Computed values

With HSE06, we obtain for Pt3Rh in Pm-3m, #221 a volume of 15 Å³ per atom.